First-principles data

HSE06 hybrid DFT gives interstitial H defect near the a-SiO2/β-Ga2O3 interface with (010) orientation (distance to interface 2 = 1.6 Å, in a-SiO2, CN(O) = 1 at q = +1, CN(Ga) = 1 at q = -1) (remark: one site in one model; a metastable level; the H stays a proton, with its electrons on the stack's own atoms; its depth differs with its charge; this method missed its lab check) a (0/-1) charge-state transition level above the valence-band edge of β-Ga2O3 of 3.15 eV, a transition level below conduction band of β-Ga2O3 (0/-1) of 1.04 eV, a defect level (0/-1) above EV of a-SiO2 of 2.95 eV and an Ec − E(0/-1), amorphous SiO2 of 4.52 eV.